HSE06 on r²SCAN geometries gives an O atom (bonded to 2 Ga and 1 Zn; to 1 In, 2 Ga and 1 Zn without the defect; 2.80 Å from the defect) at an O vacancy (charge 0; the missing O was bonded to 1 In, 1 Ga and 1 Zn; nearest metals In at 1.6 Å, Ga at 1.6 Å, Zn at 2.7 Å, Zn at 3.1 Å and Ga at 3.4 Å) in amorphous InGaZnO4 (remark: such values missed their lab check; a learned potential made the glass) a ¹⁷O quadrupolar coupling constant C_Q of -3.95 MHz.